DFT results

Formula	Space group	System	Functional	Remark	Maximum spin magnetic moment on a single atom [μB]
NbGa11Se18	P1	-	AM05	-	1.424
polar orthorhombic ZrO2	-	rhenium substituting for zirconium (Re_Zr), 1 in 8	PBEsol	doubtful: differences from other cells or methods may come from unequal k-meshes, smearings or other settings	1.563
CeBr3	P63/m	(10-10) surface, 13.8 Å film	HISS	-	0.991
monoclinic AgP2VS6	No. 13	freestanding sheet, 2 layers	HSE06+D3(BJ)	not the ground state	1.856
monoclinic Li2UTe3	No. 12	-	PBEsol	-	2.019
trigonal Rb2NaMnH6	No. 164	-	HSE06	doubtful: the result may have an error that comes from the set-up or the analysis	1.771
EuHCl	P4/nmm	-	HSE06	-	6.853
YCo2P2	P4/nmm	(100) surface, 7.7 Å film	PBEsol	doubtful	0.000
β′-LiNiPO4	-	germanium substituting for phosphorus (Ge_P), 1 in 6	r2SCAN	-	1.796
monoclinic TlCuBiCl6	No. 5	(100) surface, 13.8 Å film	r²SCAN+rVV10	-	0.584
HfGaF5	C2/c	Ta substituting for Hf, 1 in 4	HSE06	doubtful: differences from other cells or methods may come from unequal k-meshes, smearings or other settings	0.464
rhombohedral Cr2TiZr2N5	No. 160	neutral zirconium monovacancy (V_Zr) (site 1 of 2), 40-atom cell	HSE06	not the ground state	2.485
Hf3VS4Se4	Pm	sheet, 2 layers	HSE06+D3(BJ)	-	1.327
rhombohedral Mn2FeTaO6	No. 146	-	r²SCAN+rVV10	-	4.278
tetragonal NiBiO4	No. 109	(110) surface, 4.7 Å film	WC	-	0.697
trigonal NaSrCuF6	No. 149	-	GAM	-	1.018